Computed values

* clean copper (111) versus OH-terminated amorphous SiO2 (4.1 OH/nm²), initial uptake of WCl5 with no inhibitor, precursor pressure of 10 Pa: transition-state theory on optB88-vdW//r2SCAN+rVV10 (no better than guessing on published processes) (remark: r2SCAN+rVV10 missed its lab check on sticking probabilities; first steps on ideal surfaces, not a film's selectivity; one patch of a glass that a learned potential made; the slab has a lower form; this approach missed its lab check on selectivity; uptake on Cu(111) may be too high) log10 of the uptake selectivity for Cu(111) over SiO2 (ratio of rates) at 250 °C 0.1